Task: estimate the HSE06 hybrid DFT result for Na$_{3}$GaP$_{2}$O$_{8}$ [C2/m].
Answer: calculated bandgap energy 6.05 eV

Task: estimate the rVV10 result for ordered In$_{0.375}$Ga$_{0.625}$Se$_{0.625}$S$_{0.375}$ [P3m1].
Answer: calculated bandgap energy 0.31 eV